DFT results

| crystal | space group | theory | remark | energy of mixing from GeSe and GeS in the R-3m structure [meV/atom] |
|---|---|---|---|---|
| Ge2SeS | Cm | mBEEF | doubtful: it includes the strain energy of another functional's geometry | 0.999 |